Calculated properties

Formula & System & Functional & Remark & Result \\
\hline
Ni substitution for Si at the Si-terminated NiSi$_2$(111) ∥ N-terminated TiN(111) CSL interface & Si-site antisite 3.2 Å from the interface, one per 0.88 nm², 7:12 cell match, 10.9° rotation, TiN strain -2.8% and -2.8% & r²SCAN & not checked against measurements; an idealized interface, with no sites tried inside the TiN & E$_{seg}$ relative to a substitutional site in bulk NiSi$_2$ (negative if bound) 1.04 eV \\
S substituting for Ni at the coincidence interface of Si-terminated NiSi2(111) with O-terminated α-quartz SiO2(0001) & 1 solute per 0.88 nm², 7:4 surface unit cell match, twist angle 19.1°, SiO$_2$ strain 2.4% and 2.4% & PBEsol & not checked against measurements; an idealized interface, with no sites tried inside the SiO2; the partner has distorted; may depend strongly on the coverage; the solute relaxes over 1 Å off that site & lowest segregation energy, referenced to a substitutional site in bulk NiSi$_2$ (negative values favour segregation) -4.00 eV \\